According to PBEsol, RhIr2La4 (C2/m, monoclinic) has a Debye characteristic temperature from elastic data of 167.2 K.
According to PBEsol+SOC, Cd3Gd (P63/mmc, hexagonal) has a net magnetic moment μ of 1.80 μB/atom.
At the WC level, a neutral Sn vacancy (6-fold site) in MgZnSnO4 (Cm) (28-atom cell) shows a total spin magnetic moment of the cell of 4 Bohr magnetons and a maximum local spin moment of 0.693 Bohr magnetons.
According to MS2, AlCuSSe (010) (Cc, monoclinic) (15.3 Å thin film) has a computed Eg of 1.85 eV.
According to PBEsol, ordered Ta0.75Nb0.25CrB2 (Cm, monoclinic) has a density of states within about 0.4 eV of the Fermi energy of 0.539 states/eV per atom and a ΔE_mix vs. Amm2 NbCrB2 and Amm2 TaCrB2 of -0.430 meV atom⁻¹.
At the vdW-DF-cx level, Ag2Ca3 (100) (P4/mbm, tetragonal) (16.0 Å thin film) shows a work function φ of 3.00 eV.
According to LDA, the (100) surface of TiNi5Cu2 (I4/mmm) (5.4 Å film) has a computed Eg of 0.00 eV.
At the HSE06 level, ordered CaY2Hf0.5Ti0.5P4 (C2/m, monoclinic) (remark: doubtful: it includes the strain energy of another functional's geometry) shows a ΔE_mix vs. P2/m CaY2HfP4 and P2/m CaY2TiP4 of 2.278 meV atom⁻¹.
According to r²SCAN+SOC, Va(C)^× (site 1 of 2) in TaTiC (R3m, rhombohedral) (24-atom host supercell, chemical potentials taken from the elemental phases) (remark: doubtful: it includes the strain energy of another functional's geometry) has an E_f of 2.77 eV.
According to PBEsol, Va(Sr)^× (14-fold site) in BiGa5Sr5 (P-6m2, hexagonal) (33-atom host supercell) has a density of states within about 0.4 eV of the Fermi energy of 0.323 states/eV per atom.
According to rVV10, Se(S) (3-fold site) in Cr6LaS8 (R-3, rhombohedral) (on 1 of 16 sublattice sites) (remark: doubtful: it includes the strain energy of another functional's geometry) has a substitutional energy of 1.06 eV.
According to r²SCAN+D3(BJ)-ATM, a neutral Mo vacancy (next to 12 Al) in Mo2PtAl9 (R3) (48-atom cell) has a density of states within about 0.4 eV of the Fermi energy of 0.418 states/eV per atom.
At the r²SCAN level, cubic diamond (carbon) shows an onset of the high-absorption region (α ≥ 10/μm) of 5.907 eV, a 589 nm reflectivity of 16.82 %, a n(589 nm) of 2.391, an extinction coefficient at 589 nm of 0.000, a n(193 nm) of 2.885 and an extinction coefficient at 193 nm of 0.283. Experiment gives it a refractive index of 2.42 (diamond, visible light).
According to PET-OMat-S (machine-learned potential), Fe3Co2Mn (P-3m1, trigonal) has an isotropic aggregate VS of 3.289 km s⁻¹ and a Debye characteristic temperature from elastic data of 488.9 K.
According to HISS, the (110) surface of Mg2STe (I-42d) (4.3 Å film) has an EA of 2.76 eV.
According to PET-OMat-S (machine-learned potential), Ag2GeS2Se (Cmc21, orthorhombic) has a lowest q = 0 optical phonon frequency ν_opt (minus sign if imaginary) of 28.63 cm^-1.
According to PET-OMAD-S (machine-learned potential), ordered Cd0.4Zn0.6S0.4Se0.6 (11-20) (R3m, rhombohedral) (4.0 Å thin film) has a surface formation energy of 0.30 J m-2.
According to r²SCAN, Te substituting for Pb (3-fold site) in Pb3O4 (P42/mbc) (1 in 12) has a c-axis length of 6.829 Å, a mean distance between the dopant and its 3 nearest neighbours of 1.944 Å and an atomic volume change ΔΩ/Ω0 of -0.307 %.
At the WC level, the (11-20) surface of SrCuAs (P63/mmc) (8.4 Å film) shows an EA of 2.40 eV.
At the M06-SX level, Se(Zn) (site 1 of 8) in zinc(II) sulfide (ZnS) (P3m1, trigonal) (on 1 of 24 sublattice sites) shows a computed widest DOS gap near the Fermi level EF of 2.613 eV and a computed ε(lowest unoccupied) − ε(highest occupied) of 2.613 eV. In the lab, undoped ZnS (sphalerite, F-43m) shows a band gap of 3.6 eV (at Γ).
At the r²SCAN+rVV10 level, TlInZrBr6 (R3) shows a ρ_calc of 5.151 g/cc, a mean nearest-neighbour (NN) spacing of 2.781 Å, a lattice parameter a of 7.484 Å, a c-axis length of 17.74 Å, an average distance from Tl to its 9 nearest neighbors of 3.567 Å and an average distance from In to its 9 nearest neighbors of 3.573 Å.
According to HSE06, Bi2ZnLa6 (P-62m, hexagonal) (remark: doubtful: it includes the strain energy of another functional's geometry) has a formation enthalpy of -0.64 eV per atom.
At the MS1 level, Cd2CaCs2S4 (010) (C2/m, monoclinic) (8.4 Å thin film) shows a VBM depth below vacuum of 4.33 eV.
According to HSE06, Zn4Cd2STe4Se (Cm, monoclinic) has a computed Eg of 1.45 eV.
At the PBEsol level, the (100) surface of CsAlH2 (Cmcm) (11.9 Å film) shows a surface formation energy of 0.32 J m-2.
According to r²SCAN, Ca3Pt6PdB2 (C2/m) has a lattice parameter a of 9.519 Å, a cell length b of 5.493 Å and a c-axis length of 8.216 Å.
According to WC, LiNaTeF6 (P312, trigonal) (remark: doubtful: the cell is unstable against strain in DFT) has a K0 of 35 GPa.
At the HSE06 level, the (010) surface of Ge3Si (Pmm2) (6.5 Å film, hydrogen-capped) shows a slab thickness between the outermost non-H nuclei of 4.016 Å and a minimum pair distance r_min (H atoms omitted) of 2.367 Å.
At the PBEsol level, ordered Hg0.5Zn0.5S (Pmn21, orthorhombic) (remark: without LO-TO splitting) shows a top zone-centre optical mode of 319 cm^-1.
At the HSE12s level, SnTi2Hf2S10 (C2/m, monoclinic) shows a computed Eg of 1.30 eV.
According to PET-OMat-S (machine-learned potential), GaNiHf (P-62m, hexagonal) has a formation enthalpy of -0.63 eV per atom.
At the PBEsol level, Bi(Sm) in TlSmS2 (R-3m, rhombohedral) (on 1 of 7 sublattice sites) shows a density of states within about 0.4 eV of the Fermi energy of 1.541 states/eV per atom, a spin polarization near the Fermi level of 92.98 %, a total spin magnetic moment of the cell of 30.23 Bohr magnetons and a maximum local spin moment of 5.251 Bohr magnetons.